Computed values

Ir2Ni in I4/mmm, (101) surface, 10.4 Å film
functional: mBEEF
work function: 5.1 eV